Calculated properties

r2SCAN meta-GGA run on Chevrel-phase PbMo₆Se₈ finished: reflectance at 450 nm = 43 %, reflectance at 550 nm = 41 %, reflectance at 633 nm = 41 %, reflectance at 650 nm = 41 %
r2SCAN meta-GGA run on AmPt [Cmcm] finished: number of electrons in occupied 6d states per Am atom = 1.9, occupied Am 6d band centre relative to EF = -2.91 eV, number of electrons in occupied 5f states per Am atom = 6.6, occupied Am 5f band centre relative to EF = -0.49 eV, number of electrons in occupied 5d states per Pt atom = 8.9, occupied Pt 5d band centre relative to EF = -3.19 eV
r2SCAN meta-GGA run on NaTbS2 [R-3m] finished: average Bader volume per Na atom = 9.4 Å^3, average Bader volume per Tb atom = 16.0 Å^3, average Bader volume per S atom = 33.0 Å^3
r2SCAN meta-GGA run on V₂GaGe₂ [Cmce, No. 64] finished: average Bader volume per V atom = 10.9 Å^3, average Bader volume per Ga atom = 16.0 Å^3, average Bader volume per Ge atom = 18.5 Å^3